amorphous oxide with a metal composition of In:Ga:Zn = 1:1:2, O atom (bonded to 3 In and 1 Zn; 2.69 Å from the defect) at interstitial H (charge -1; as H on metal; nearest metals Ga at 1.7 Å, In at 1.9 Å, Zn at 2.8 Å, Zn at 2.9 Å and Zn at 3.2 Å) / HSE06 on r2SCAN geometries (remark: such values missed their lab check; a learned potential made the glass; usually not the lowest form at this charge) / oxygen-17 quadrupolar coupling C_Q -2.44 MHz
amorphous oxide with a metal composition of In:Ga:Zn = 1:2:1, O atom (bonded to 1 In and 2 Ga; 2.96 Å from the defect) at an O vacancy (charge +2; the missing O was bonded to 1 In, 1 Ga and 1 Zn; nearest metals Zn at 2.4 Å, Ga at 2.8 Å, In at 2.9 Å, Ga at 3.1 Å and Ga at 3.2 Å) / LAK on r2SCAN geometries (remark: such values missed their lab check; a learned potential made the glass) / oxygen-17 quadrupolar coupling C_Q 5.56 MHz
amorphous In-Ga oxide (In:Ga = 3:1), O atom (bonded to 2 In and 1 Ga; to 2 In and 2 Ga without the defect; 3.59 Å from the defect) at interstitial H (charge -1; as a hydroxyl; nearest metals Ga at 2.4 Å, In at 2.6 Å, In at 2.7 Å, In at 2.8 Å and In at 2.9 Å) / DFT-r2SCAN (remark: such values missed their lab check; a learned potential made the glass; metals trap two of the electrons, and in HSE06 such forms are almost never as stable as charge +1; includes a lasting rearrangement of the glass) / oxygen-17 quadrupolar coupling C_Q 3.81 MHz / asymmetry η_Q of the quadrupole coupling tensor 0.74
amorphous Ga-Zn oxide (Ga:Zn = 1:2), O atom (bonded to 1 Ga and 2 Zn; 1.71 Å from the defect) at interstitial H (charge -1; as a hydroxyl; nearest metals Zn at 2.4 Å, Zn at 2.4 Å, Zn at 2.4 Å, Zn at 2.7 Å and Ga at 2.9 Å) / HSE06 on r2SCAN geometries (remark: such values missed their lab check; a learned potential made the glass; it may ionize in a larger cell; metals trap two of the electrons, and in HSE06 such forms are almost never as stable as charge +1; includes a lasting rearrangement of the glass) / oxygen-17 quadrupolar coupling C_Q 3.37 MHz
amorphous In-Zn mixed oxide with a molar In-to-Zn ratio of 5:1, O atom (bonded to 4 In at 2.08 to 2.33 Å), pristine, quenched model 4 / r2SCAN with semicore states (remark: such values missed their lab check; a learned potential made the glass) / oxygen-17 quadrupolar coupling C_Q 1.93 MHz
amorphous oxide with a metal composition of In:Ga:Zn = 4:1:1, O atom (bonded to 3 In; 2.88 Å from the defect) at interstitial H (charge -1; as H on metal; nearest metals In at 1.8 Å, In at 3.1 Å, In at 3.4 Å, In at 3.5 Å and In at 3.5 Å) / DFT-r2SCAN (remark: such values missed their lab check; a learned potential made the glass; usually not the lowest form at this charge) / oxygen-17 quadrupolar coupling C_Q 5.13 MHz / asymmetry η_Q of the quadrupole coupling tensor 0.51
amorphous In-Zn mixed oxide with a molar In-to-Zn ratio of 1:1, O atom (bonded to 2 In and 1 Zn; 3.28 Å from the defect) at an O vacancy (charge 0; the missing O was bonded to 2 In and 2 Zn; nearest metals Zn at 1.7 Å, In at 1.8 Å, In at 2.1 Å, Zn at 2.3 Å and Zn at 3.0 Å) / LAK on r2SCAN geometries (remark: such values missed their lab check; a learned potential made the glass) / oxygen-17 quadrupolar coupling C_Q 3.76 MHz
low-density amorphous InGaZnO4 (5.53 g/cm³), O atom (bonded to 1 In, 1 Ga and 2 Zn; 3.74 Å from the defect) at an O vacancy with one H 2.7 Å away (charge -1; as H on metal; the missing O was bonded to 1 Ga and 2 Zn; the metals nearest to the vacant site are Ga at 1.4 Å, Zn at 1.8 Å, Ga at 2.9 Å, Zn at 3.4 Å and Ga at 3.7 Å) / DFT-r2SCAN (remark: such values missed their lab check; a learned potential made the glass; metals trap two of the electrons, and in HSE06 such forms are almost never as stable as charge +1) / oxygen-17 quadrupolar coupling C_Q 2.73 MHz / asymmetry η_Q of the quadrupole coupling tensor 0.25
amorphous oxide with a metal composition of In:Ga:Zn = 5:1:3, O atom (bonded to 2 In and 1 Ga; to 3 In and 1 Ga without the defect; 3.85 Å from the defect) at interstitial H (charge +1; as a hydroxyl; nearest metals In at 2.5 Å, Ga at 2.5 Å, Zn at 2.9 Å, In at 2.9 Å and In at 3.1 Å) / HSE06 on r2SCAN geometries (remark: such values missed their lab check; a learned potential made the glass; includes a lasting rearrangement of the glass) / oxygen-17 quadrupolar coupling C_Q 3.76 MHz
amorphous oxide with a metal composition of In:Ga:Zn = 3:1:1, O atom (bonded to 2 In and 2 Zn; 2.75 Å from the defect) at interstitial H (charge +1; as a hydroxyl; nearest metals In at 2.5 Å, Ga at 2.6 Å, In at 2.7 Å, In at 2.7 Å and In at 2.7 Å) / HSE06 on r2SCAN geometries (remark: such values missed their lab check; a learned potential made the glass) / oxygen-17 quadrupolar coupling C_Q 3.10 MHz
amorphous In-Zn mixed oxide with a molar In-to-Zn ratio of 1:5, O atom (bonded to 1 In and 3 Zn; 2.67 Å from the defect) at interstitial H (charge -1; as H on metal; nearest metals Zn at 1.6 Å, Zn at 1.7 Å, Zn at 2.4 Å, Zn at 2.5 Å and In at 3.1 Å) / DFT-r2SCAN (remark: such values missed their lab check; a learned potential made the glass; usually not the lowest form at this charge) / oxygen-17 quadrupolar coupling C_Q 2.85 MHz / asymmetry η_Q of the quadrupole coupling tensor 0.09
amorphous In-Zn oxide (In:Zn = 2:1), O atom (bonded to 2 In and 2 Zn; 2.70 Å from the defect) at two interstitial H from a split H2 (charge 0; as one H on metal and a hydroxyl; the metals nearest to either H are Zn at 1.6 Å, Zn at 2.4 Å, In at 2.5 Å, Zn at 2.6 Å and In at 2.7 Å) / LAK on r2SCAN geometries (remark: such values missed their lab check; a learned potential made the glass) / oxygen-17 quadrupolar coupling C_Q 3.07 MHz
amorphous-phase In2O3, O atom (bonded to 4 In; 3.20 Å from the defect) at an O vacancy holding one H (charge +1; as H on metal; the missing O was bonded to 4 In; nearest metals In at 2.0 Å, In at 2.1 Å, In at 2.2 Å, In at 2.9 Å and In at 3.5 Å) / HSE06 on r2SCAN geometries (remark: such values missed their lab check; a learned potential made the glass) / oxygen-17 quadrupolar coupling C_Q 3.17 MHz
amorphous oxide with a metal composition of In:Ga:Zn = 1:3:6, O atom (bonded to 1 In, 1 Ga and 1 Zn; 4.00 Å from the defect) at an O vacancy holding two H (charge 0; as two H on metals; the missing O was bonded to 1 Ga and 3 Zn; nearest metals Ga at 1.6 Å, Zn at 2.1 Å, Zn at 2.2 Å, Zn at 2.7 Å and Zn at 3.4 Å) / HSE06 on r2SCAN geometries (remark: such values missed their lab check; a learned potential made the glass) / oxygen-17 quadrupolar coupling C_Q 4.18 MHz
amorphous In-Ga oxide (In:Ga = 2:1), O atom (bonded to 3 In and 1 Ga; 2.79 Å from the defect) at an O vacancy holding one H (charge +1; as H on metal; the missing O was bonded to 2 In and 1 Ga; nearest metals Ga at 1.9 Å, In at 2.1 Å, In at 2.2 Å, In at 3.4 Å and In at 3.6 Å) / DFT-r2SCAN (remark: such values missed their lab check; a learned potential made the glass) / oxygen-17 quadrupolar coupling C_Q -2.82 MHz / asymmetry η_Q of the quadrupole coupling tensor 0.77
amorphous oxide with a metal composition of In:Ga:Zn = 2:1:3, O atom (bonded to 1 Ga and 2 Zn; to 2 In and 1 Zn without the defect; 2.71 Å from the defect) at interstitial H (charge -1; as a hydroxyl; nearest metals Zn at 2.3 Å, Zn at 2.4 Å, Zn at 2.5 Å, Zn at 2.6 Å and In at 2.8 Å) / LAK on r2SCAN geometries (remark: such values missed their lab check; a learned potential made the glass; metals trap two of the electrons, and in HSE06 such forms are almost never as stable as charge +1; includes a lasting rearrangement of the glass) / oxygen-17 quadrupolar coupling C_Q -2.86 MHz
amorphous In-Ga mixed oxide with a molar In-to-Ga ratio of 1:5, O atom (bonded to 3 Ga at 1.83 to 2.00 Å), pristine, quenched model 5 / r2SCAN with semicore states (remark: such values missed their lab check; a learned potential made the glass) / oxygen-17 quadrupolar coupling C_Q 5.12 MHz
amorphous oxide with a metal composition of In:Ga:Zn = 4:2:3, O atom (bonded to 1 In and 3 Zn; 3.71 Å from the defect) at an O vacancy holding one H (charge -1; as H on metal; the missing O was bonded to 1 In, 1 Ga and 1 Zn; nearest metals Ga at 1.8 Å, Zn at 2.5 Å, In at 2.6 Å, Zn at 3.0 Å and In at 3.5 Å) / LAK on r2SCAN geometries (remark: such values missed their lab check; a learned potential made the glass; it may ionize in a larger cell; metals trap two of the electrons, and in HSE06 such forms are almost never as stable as charge +1) / oxygen-17 quadrupolar coupling C_Q -1.85 MHz
amorphous oxide with a metal composition of In:Ga:Zn = 10:1:1, O atom (bonded to 4 In at 2.15 to 2.29 Å), pristine, quenched model 5 / r2SCAN with semicore states (remark: such values missed their lab check; a learned potential made the glass) / oxygen-17 quadrupolar coupling C_Q -2.61 MHz
amorphous-phase Ga2O3, O atom (bonded to 3 Ga; 3.89 Å from the defect) at interstitial H (charge -1; as a hydroxyl; nearest metals Ga at 2.4 Å, Ga at 2.4 Å, Ga at 2.6 Å, Ga at 2.6 Å and Ga at 2.6 Å) / DFT-r2SCAN (remark: such values missed their lab check; a learned potential made the glass; metals trap two of the electrons; includes a lasting rearrangement of the glass) / oxygen-17 quadrupolar coupling C_Q 5.00 MHz / asymmetry η_Q of the quadrupole coupling tensor 0.34
amorphous oxide with a metal composition of In:Ga:Zn = 1:4:1, O atom (bonded to 1 In, 1 Ga and 1 Zn; 3.43 Å from the defect) at an O vacancy (charge +2; the missing O was bonded to 1 In and 2 Ga; nearest metals Ga at 2.6 Å, In at 2.6 Å, Ga at 2.8 Å, Ga at 3.0 Å and Ga at 3.2 Å) / HSE06 on r2SCAN geometries (remark: such values missed their lab check; a learned potential made the glass) / oxygen-17 quadrupolar coupling C_Q 5.38 MHz
amorphous Ga-Zn mixed oxide with a molar Ga-to-Zn ratio of 2:1, O atom (bonded to 2 Ga and 1 Zn at 1.79 to 1.98 Å), pristine, quenched model 7 / r2SCAN with semicore states (remark: such values missed their lab check; a learned potential made the glass) / oxygen-17 quadrupolar coupling C_Q 5.78 MHz
amorphous Ga-Zn mixed oxide with a molar Ga-to-Zn ratio of 1:5, O atom (bonded to 2 Ga and 1 Zn at 1.88 to 1.92 Å), pristine, quenched model 4 / LAK on r2SCAN geometries (remark: such values missed their lab check; a learned potential made the glass) / oxygen-17 quadrupolar coupling C_Q 4.58 MHz
amorphous oxide with a metal composition of In:Ga:Zn = 1:1:4, O atom (bonded to 1 In and 3 Zn; 2.59 Å from the defect) at interstitial H (charge -1; as a hydroxyl; nearest metals Zn at 2.3 Å, Zn at 2.7 Å, Zn at 2.7 Å, Ga at 2.8 Å and In at 2.8 Å) / DFT-r2SCAN (remark: such values missed their lab check; a learned potential made the glass; metals trap two of the electrons, and in HSE06 such forms are almost never as stable as charge +1; includes a lasting rearrangement of the glass) / oxygen-17 quadrupolar coupling C_Q 3.94 MHz / asymmetry η_Q of the quadrupole coupling tensor 0.07